Within PBEsol, VS2 [Pnnm] is found to have a formation energy from the elements of -0.89 eV atom⁻¹. Within SevenNet-0 (machine-learned potential), AlB3N4 [P-43m] (ε_[111] = +1.5%, uniaxial) is found to have an energy difference ΔE with respect to the unstrained lattice of 2.614 meV per atom and a stress along the uniaxial loading direction (positive for tension) of 7.864 GPa.